DFT results

[WC] Ca-Pd-Bi compound CaPd4Bi2 [P42/mnm], (1 0 0) surface plane, slab thickness = 4.0 Å (remark: doubtful: it includes the strain energy of another functional's geometry): surface energy = 1.14 J/m2
[HISS] Pt-Ni-Cu compound PtNi2Cu5 [I4/mmm], (1 0 0) surface plane, slab thickness = 9.0 Å (remark: doubtful: it includes the strain energy of another functional's geometry): surface energy = 1.72 J/m2
[DFT-HSE06] CaMgGe (calcium magnesium germanide) [Pnma], (0 0 1) surface plane, slab thickness = 8.3 Å: surface energy = 0.86 J/m2
[SOGGA] Sr-Zn-In compound Sr4ZnIn3 [P4/mmm], (1 1 0) surface plane, slab thickness = 11.1 Å (remark: doubtful: it includes the strain energy of another functional's geometry): surface energy = 0.57 J/m2
[DFT-PBEsol] ZrCuSn [Pnma], (010) surface, 6.5 Å film: surface energy = 1.66 J/m2
[HSEsol] Ga2GeMgO6 [C2/c], (1 1 0) surface plane, slab thickness = 12.9 Å (remark: doubtful: it includes the strain energy of another functional's geometry): surface energy = 1.09 J/m2
[DFT-r2SCAN] Pt-Ag compound Pt8Ag [I4/mmm], (1 0 0) surface plane, slab thickness = 15.1 Å: surface energy = 1.90 J/m2
[r2SCAN+rVV10+SOC] Y-Co-Al compound YCoAl2 [Cmcm], (0 0 1) surface plane, slab thickness = 7.0 Å (remark: doubtful: it includes the strain energy of another functional's geometry): surface energy = 1.83 J/m2
[DFT-PBEsol] Ag5In2Sn2 [P-1], (010) surface, 10.1 Å film: surface energy = 0.65 J/m2
[DFT-PBEsol] Ta-Ni-Al compound TaNi2Al3 [P4/mmm], (1 1 0) surface plane, slab thickness = 8.1 Å: surface energy = 2.03 J/m2
[DFT-r2SCAN] Pd-Au-Zn compound Pd4AuZn5 [P4/mmm], (1 1 0) surface plane, slab thickness = 8.1 Å: surface energy = 1.40 J/m2
[SevenNet-0 (machine-learned potential)] HfCoSi (hafnium cobalt silicide) [Pnma], (0 0 1) surface plane, slab thickness = 10.5 Å: surface energy = 2.29 J/m2